Zn at the (10-12)[1-210] symmetric tilt grain boundary in hcp Ru, 1.46 solute atoms per nm²; RPBE (remark: the same calculation in r2SCAN missed its lab check); energy change on moving the solute from its most stable bulk Ru site to the most stable segregation site (negative if bound): -0.48 eV